{"formula": "freestanding (001)-oriented ZrO₂ thin film 6 cation layers thick, cut from the ferroelectric orthorhombic Pca2_1 phase", "case": "polar c axis, 1×2 cell, 2 OH⁻ on the P+ face, 2 H⁺ on the P− face and 1 Ge_Zr per 53 Å², Ge in the P− surface cation layer", "xc": "LDA on r2SCAN+rVV10 geometries", "remark": "the same calculation in r2SCAN+rVV10 missed its lab check", "segregation energy from the film's middle (negative if favorable) [eV per Ge]": -1.493}